First-principles data

compound & symmetry & theory & result \\
\hline
CrPd$_6$Te$_2$ & I4mm, no. 107 & r2SCAN & G-modulus 33 GPa; Young's modulus of elasticity 89 GPa \\
delafossite silver iron oxide & R$\bar{3}$m, no. 166 & r²SCAN+U & total magnetic moment per atom 0.00 μ_B/atom \\